First-principles data

TaB in Cmcm, (001) surface, 4.7 Å film
functional: DFT (PBEsol)
γ_surf: 3.85 J m⁻²

Ge2NiTi (100) surface in No. 31, 5.8 Å thin film
functional: optB88-vdW
remark: doubtful: it includes the strain energy of another functional's geometry
γ_surf: 1.18 J m⁻²